MgTa2Rh3 in P4/mmm / r2SCAN meta-GGA / zz component of the Mg electric-field-gradient tensor in its principal axis system: 0.02 ×10²¹ V/m² / zz component of the Ta electric-field-gradient tensor in its principal axis system: 2.83 ×10²¹ V/m² / η of the EFG at Ta: 0.00 / Ta quadrupolar coupling magnitude: 217 MHz / position of the highest-frequency peak in the tantalum NQR spectrum: 46.4 MHz
SrCaPt10 in Pmmm / r2SCAN meta-GGA / Sr 4d PDOS at EF (states/eV/Sr atom): 0.11 / Ca 3d PDOS at EF (states/eV/Ca atom): 0.080 / Pt 5d PDOS at EF (states/eV/Pt atom): 0.54
tetragonal Ir2RuMn in P4/mmm / r2SCAN meta-GGA / plasma energy: 4.53 eV / r.m.s. Fermi speed: 3.63 ×10⁵ m/s / λ × ρ0: 9.57 ×10⁻¹⁶ Ω m² / minimum plasma energy ħω_p: 3.31 eV / highest plasma frequency ωp in any direction: 5.03 eV / best-axis ρλ: 7.77 ×10⁻¹⁶ Ω m²
trigonal GaCoIO6 in P-31c / r2SCAN meta-GGA / TCW: -49 K
orthorhombic Ga6Mg2Ca in Immm / r2SCAN meta-GGA / average Bader volume per Ca atom: 15.1 Å³ / average Bader volume per Mg atom: 6.4 Å³ / average Bader volume per Ga atom: 25.4 Å³
tetragonal Al3Ga2ZnTa2 in P-4m2 / r2SCAN meta-GGA / average Bader volume per Ta atom: 20.2 Å³ / average Bader volume per Zn atom: 14.6 Å³ / average Bader volume per Ga atom: 17.6 Å³ / average Bader volume per Al atom: 11.1 Å³
orthorhombic V2TaB4 in Immm / r2SCAN meta-GGA (remark: metallic, and in good metals electrons carry most of the heat) / Pugh ratio (K/G): 1.26 / longitudinal speed of sound: 8.49 km s⁻¹ / transverse sound velocity: 5.27 km s⁻¹ / average acoustic velocity: 5.81 km s⁻¹ / T_Debye: 829 K / minimum phonon thermal conductivity: 2.4 W m-1 K-1
tetragonal Sc2NiN2 in I4/mmm / r2SCAN meta-GGA / shear elastic modulus: 117 GPa / tensile modulus: 291 GPa / Poisson's ratio: 0.24 / mass density: 5.01 g/cm3 / bulk modulus of elasticity: 188 GPa / elastic anisotropy index Aᵁ: 0.31
triclinic Hf3Gd4O12 in P-1 / r2SCAN meta-GGA / electron effective mass along an axis tilted 11 degrees from [01−1]: 1.6 m_e / conduction-band effective mass 21° off the ac-plane normal: 2.0 m_e / me* at 12° from the (100) plane normal: 3.4 m_e
monoclinic C8H4Br3N in P21/c / r2SCAN+rVV10 / electron effective mass m*: 5.40 m_e
KCeMo2O8 in P-3m1 / HSE06 hybrid DFT / max abs(m) in Ce atomic spheres: 0.94 μ_B
triclinic FeKCsBr4 in P-1 / r2SCAN+U+rVV10 / avg. spin mag. moment per Fe (own + induced): 4 μ_B
trigonal SnNi2S3 in P-3m1 / r2SCAN meta-GGA / plasma energy: 1.90 eV / r.m.s. Fermi speed: 2.95 ×10⁵ m/s / λ × ρ0: 42.5 ×10⁻¹⁶ Ω m² / minimum plasma energy ħω_p: 1.78 eV / highest plasma frequency ωp in any direction: 2.14 eV / best-axis ρλ: 32.4 ×10⁻¹⁶ Ω m²
rhombohedral C6H18B3Cl6N3Si3 in R3c / r2SCAN+rVV10 / E above hull: 49 meV atom⁻¹ / atomization energy per atom: 4.33 eV atom⁻¹ / mass density: 1.56 g/cm3
Ac3UO6Cl3 in P63/m / r2SCAN meta-GGA / average QTAIM charge of Ac: 2.32 e / average QTAIM charge of U: 2.91 e / average QTAIM charge of O: -1.26 e / average QTAIM charge of Cl: -0.78 e
triclinic Ga3Ba3N5 in P-1 / r2SCAN meta-GGA / distance between the nearest gallium and nitrogen atoms: 1.94 Å / distance between the nearest barium and nitrogen atoms: 2.65 Å
monoclinic TiInF4 in C2/c / r2SCAN+U shifted to the HSE06 gap / refractive index at 589 nm for light polarized almost perpendicular to the bc plane: 1.80 / refractive index nb at 589 nm: 1.85 / n (λ = 589 nm, E at 3° to c): 1.95
orthorhombic BiPd6Ba2P in Pmmn / r2SCAN meta-GGA / plasma energy: 2.34 eV / r.m.s. Fermi speed: 3.15 ×10⁵ m/s / λ × ρ0: 31.1 ×10⁻¹⁶ Ω m² / minimum plasma energy ħω_p: 1.47 eV / highest plasma frequency ωp in any direction: 3.02 eV / best-axis ρλ: 19.8 ×10⁻¹⁶ Ω m²
Sc2CuZn5 in Cmcm / r2SCAN meta-GGA / ε1 at 633 nm: -10 / dielectric loss factor ε″ at 633 nm wavelength: 11
orthorhombic WV12Ge3 in Pmmm / r2SCAN meta-GGA / lightness (L*): 82 / CIE a*: 1 / CIELAB b*: 1 / C* value in CIELAB color space: 1
orthorhombic NbTi2MnO8 in Cmmm / r2SCAN+U / Pugh ratio (K/G): 2.22 / longitudinal speed of sound: 8.36 km s⁻¹ / transverse sound velocity: 4.43 km s⁻¹ / average acoustic velocity: 4.95 km s⁻¹ / T_Debye: 666 K / minimum phonon thermal conductivity: 2.0 W m-1 K-1
orthorhombic Sn4Cu4Y3 in Immm / r2SCAN meta-GGA / unscreened Drude plasma frequency ħω_p: 3.14 eV / lowest principal unscreened plasma frequency: 2.50 eV / lowest plasmon energy ħω_pl: 14.10 eV / solar absorptance αs (opaque): 49 % / VLT (10 nm film): 23 % / hyperbolic bandwidth: 0.00 eV
Rh2MoGa in P4/mmm / r2SCAN meta-GGA / ε1 at 633 nm: 3.8 / dielectric loss factor ε″ at 633 nm wavelength: 34
NaLi2NpO4 in I-4m2 / r2SCAN+U / distance between the nearest neptunium and oxygen atoms: 1.97 Å / distance between the nearest lithium and oxygen atoms: 2.11 Å / distance between the nearest sodium and oxygen atoms: 2.28 Å